Formula; Symmetry; Case; Theory; Remark; Result
a rearranged form of bare β-Si3N4(0001), after replacing 4.0 N per nm² by 3 Cl each; -; 1.50 nm² cell; r²SCAN+rVV10; a rebuilt layer, which a real surface needn't reach; number of broken back bonds in the cell 5
second intermediate species formed when an aqueous OH⁻ ion breaks the silicon–nitrogen bond of the SiCN model compound Si(NH₂)₃-NHCH₃; -; "3 further explicit waters, etchant at 1 mol/L, associative path; at this point: adduct"; B3LYP-D4/C-PCM; -; "Si-N distance (bond to the leaving group) 2.071 Å; Si-O distance (new bond) 1.758 Å; angle between the new bond and the bond to the leaving group 178 degrees"
the reaction AlH3Cl* → AlH3* + Cl* on Al-terminated γ-TiAl(110); -; -; RPBE//rev-vdW-DF2; "this method puts whole depositions too far uphill; a bond is so stretched that an adsorbate may be little more than its pieces"; reaction energy (each species adsorbed separately) 0.66 eV
amorphous In-Ga-Zn-O (In:Ga:Zn = 1:3:2); -; Ga atom (bonded to 4 O at 1.82 to 1.86 Å), defect-free, melt-quenched sample 1; r²SCAN with semicore states; "such values missed their lab check; a learned potential made the glass"; quadrupole coupling C_Q of ⁷¹Ga 12.3 MHz
dissociative attachment of a free electron to TaBr₅ (gas phase, products TaBr₄⁻ and Br); -; -; CCSD(T)//ωB97X-D3(BJ); "not checked against measurements; a large triples correction"; thermochemical threshold energy at 0 K 0.67 eV
Li7Ge2; Cmmm; r2SCAN structure, axes c < a < b; LAK + Boltzmann transport with a constant relaxation time; "the same calculation in r2SCAN missed its lab check on Hall coefficients for a constant mean free path; so anisotropic that a polycrystal's value can lie far from the mean"; "ordinary weak-field Hall coefficient at 295 K (negative if electron-like) (field along a) -7.51 ×10⁻¹⁰ m³/C; ordinary weak-field Hall coefficient at 295 K (negative if electron-like) (field along b) 0.936 ×10⁻¹⁰ m³/C; ordinary weak-field Hall coefficient at 295 K (negative if electron-like) (field along c) 1.31 ×10⁻¹⁰ m³/C; ordinary weak-field Hall coefficient at 295 K (negative if electron-like) (averaged over directions) -1.75 ×10⁻¹⁰ m³/C"
bare Ru(0001); -; "reaction Ru(tmm)(CO)3 → C7H5O3Ru* + H* (by C-H scission; Ru(tmm)(CO)3 = tricarbonyl(trimethylenemethane)ruthenium) at a full inhibitor layer of benzaldehyde (bound by benzaldehyde → C7H5O* + ½ H2; 2.5 per nm²), less one molecule per cell,, 1.57 nm² cell"; r²SCAN+rVV10; -; "reacting C-H distance at the transition state 1.51 Å; reacting H-Ru distance at the transition state 1.67 Å; reacting C-Ru distance at the transition state 2.21 Å"
cubic purple gold; Fm3̄m, #225; bound F–vacancy pair, with the vacancy on the Au site,, F uptake from HF with H₂ evolution, at a site bordered by 2 Al, counting the cost of creating the vacancy by moving one Au to its elemental phase; RPBE on rescaled r²SCAN geometries; not checked against measurements; "solution energy (without zero-point energy) 2.19 eV; solution energy (with zero-point energy from r2SCAN) 2.14 eV"
gaseous ReO2(OH); -; name: hydroxodioxorhenium; binary-encounter-Bethe (BEB) theory on Hartree-Fock orbitals with an ωB97M-V threshold; "not checked against measurements; Hartree-Fock's electronic state may differ from DFT's"; "electron-impact ionization rate coefficient (Maxwellian electrons, kT = 2 eV) 1.4e-16 m³/s; electron-impact ionization rate coefficient (Maxwellian electrons, kT = 3 eV) 1.1e-15 m³/s; electron-impact ionization rate coefficient (Maxwellian electrons, kT = 5 eV) 8.1e-15 m³/s; electron-impact ionization rate coefficient (Maxwellian electrons, kT = 10 eV) 4.7e-14 m³/s"
a regular O atom near the interface of amorphous HfO2 on amorphous In2O3; -; 4.2 Å into the amorphous In2O3 from interface 2, total charge +1, reaction: O-H → H on another O, sought towards the channel's middle; r²SCAN + harmonic transition-state theory; "one path at one site in one model; an end point may not be fully relaxed; may include a change elsewhere in the stack; the path dips below its end; only H's modes are counted; no tunnelling; not checked against measurements"; "kinetic isotope effect on the reverse rate, hydrogen over deuterium (at 125 °C) 3.6; kinetic isotope effect on the reverse rate, hydrogen over deuterium (at 400 °C) 2.3"
a-InGaZnO₄; -; "Ga atom (bonded to 4 O; 2.61 Å from the defect) at an O vacancy (charge +2; the missing O was bonded to 1 In and 2 Ga; nearest metals In at 2.1 Å, Ga at 2.6 Å, Ga at 2.7 Å, Ga at 2.8 Å and Zn at 3.0 Å)"; r2SCAN meta-GGA; "not checked against measurements; a learned potential made the glass; includes a lasting rearrangement of the glass; without the cell's charged background, about 0.2 eV higher per unit of positive charge; with the core hole its sign may differ"; "initial-state Ga 1s binding-energy shift (relative to its element's mean in the defect-free film) -0.07 eV; initial-state Ga 1s binding-energy shift (relative to the same atom without the defect) -0.46 eV"
MoH₂(ads) on hex. MoSi₂(101̄1) (Si-term.); -; -; rev-vdW-DF2; "this method missed its lab check; the surface itself rearranges; an adsorbed atom has sunk below the surface"; formation energy (against Mo(s) and H2(g)) 0.42 eV
I⁻ formation from gaseous SiHClI by electron-induced ion-pair dissociation, leaving SiHCl⁺; -; -; CCSD(T)//ωB97X-D3(BJ); not checked against measurements; thermochemical threshold energy at 0 K 8.04 eV
Cu at the Mo Σ3 (111) symmetric tilt GB with [11̄0] tilt axis (bcc); -; solute coverage of one atom per 0.69 nm²; RPBE; the same calculation in r2SCAN missed its lab check; segregation energy from a substitutional site in bulk Mo (negative if bound) (most stable site) -0.88 eV
monoclinic Al₈Mo₃; C2/m, #12; Mo_Al defect, Al(4i), nearest neighbor Al at 2.65 Å, β = 101°; RPBE + defect scattering theory; "not checked against measurements; only the initial slope, as a whole at.% may add far less; may not be converged with the cell's size"; residual resistivity in the dilute limit (averaged over directions) 6840 μΩ cm per at.%
reactant complex of the gas-phase reaction Al(CH3CH(CH3)O)(CH3)2 + SiF(OH)(OSiH3)2 → Al(OSiF(OSiH3)2)(CH3)2 + CH3CH(CH3)OH; -; "singlet; second reactant: a molecular model of a silanol beside a fluoride; surface modeled: silica"; PW6B95-D3(BJ)//ωB97X-D3(BJ); not checked against measurements; enthalpy at 298 K relative to the separated reactants -92.7 kJ/mol
amorphous Ga2O3; -; "O atom (neighbours Ga at 1.79 Å (which has 4 O), Ga at 1.91 Å (5 O), Ga at 2.19 Å (4 O); 2.47 Å from the defect) at an O vacancy holding one H (charge -1; as H on metal; the missing O was bonded to 3 Ga; nearest metals Ga at 1.7 Å, Ga at 1.9 Å, Ga at 2.2 Å, Ga at 2.7 Å and Ga at 3.2 Å)"; r²SCAN ΔSCF; "not checked against measurements; a learned potential made the glass; metals trap two of the electrons, and in HSE06 such forms are almost never as stable as charge +1; without the cell's charged background, about 0.2 eV higher per unit of positive charge"; core-level O 1s binding-energy shift (relative to its element's mean in the defect-free film) -0.90 eV
H₃PO₄-mediated aqueous Si–O bond hydrolysis in the Si(NH₂)(OH)₂-OSiH₃ cluster model of SiO_xN_y; -; extra explicit waters: 3, etchant: 1 M, mechanism: associative; ωB97M-V/SMD//B3LYP-D4; "this method missed its lab check; probably overstates the barrier, as another protonated group would leave first"; "gas-phase electronic part of the Gibbs energy barrier at 25 °C 185.8 kJ/mol; continuum solvation part of the Gibbs energy barrier at 25 °C -124.0 kJ/mol; zero-point part of the Gibbs energy barrier at 25 °C -5.3 kJ/mol; thermal enthalpy part of the Gibbs energy barrier at 25 °C 0.3 kJ/mol; entropic (-TΔS) part of the Gibbs energy barrier at 25 °C -1.3 kJ/mol"
zinc-blende InP; F-43m; interstitial B, in the lowest form on its migration path; HSE06 hybrid DFT; "a rival form or path lies close; the same calculation in r2SCAN missed its lab check"; "relaxation volume (charge +1, Fermi level at the valence band top) 20.0 Å³; relaxation volume (charge +1, Fermi level at the conduction band bottom) 34.2 Å³"
wurtzite ZnO with S on 2.08% of the anion sites; -; stress-free, Zn48O47S cell, single domain; r²SCAN+rVV10; not checked against measurements; "elastic constant C11 208 GPa; elastic constant C12 131 GPa; elastic constant C13 116 GPa; elastic constant C33 221 GPa; elastic constant C44 36 GPa"
gas-phase dissociative ionization e⁻ + Rh(hfac)(CO)2 → Rh(CO)2⁺ + hfac + 2 e⁻; -; hfac: hexafluoroacetylacetonato; B2GP-PLYP-D3(BJ)//ωB97X-D3(BJ); "not checked against measurements; a ground state's spin is unsure"; thermochemical threshold energy at 0 K 12.61 eV
amorphous HfO₂ with 6.7×10¹⁴ OH/cm²; -; 1,2,4-triazole adsorbed, 1.19 nm² supercell, gas pressure 10 Pa; transition-state theory on optB88-vdW//r²SCAN+rVV10; "not checked against measurements; one patch of a glass that a learned potential made"; log10 of the equilibrium fractional coverage by the intact molecule, ignoring reactions (250 °C) -0.2
clean α-Al₂O₃(0001) surface; -; "C atom (in C5H5; bonded to H and 2 C; one of 4 alike) of reacted ZrCp(NMe2)3 (split into C6H18N3Zr (on Al and O) and C5H5 (on Al)), adsorbed at a surface density of 0.73 × 10¹⁴ per cm²"; PBEsol ΔSCF on r²SCAN+rVV10 geometries; "not checked against measurements; other products may be lower"; core-level C 1s binding-energy shift (relative to C bonded to H, 2 C and Zr in gaseous ZrCp(NMe2)3) -1.66 eV
gaseous TeO2; -; name: tellurium dioxide; ωB97X-D3(BJ); -; "Te-O distance (center to ligand) 1.771 Å; O-Te-O angle 110 degrees"